{"formula": "Au₃Ni₄In₂", "sg": "C2/m", "case": "-2% (001) biaxial strain", "xc": "DFT-r2SCAN", "distance from In to its farthest first-shell neighbor [Å]": 2.978, "lattice strain perpendicular to the (001) planes [%]": 2.478}
{"formula": "In₃B₂SbAs₄", "sg": "Imm2", "case": "-3.6% strain applied along the [100] axis", "xc": "DFT-r2SCAN", "distance from In to its farthest first-shell neighbor [Å]": 2.795, "mean transverse normal strain [%]": 1.021}